compound  space group  method  R at λ = 450 nm [%]  R at λ = 550 nm [%]  R at λ = 633 nm [%]  R at λ = 650 nm [%]
La2NiSn3  Pmm2, orthorhombic  r2SCAN  47  45  49  50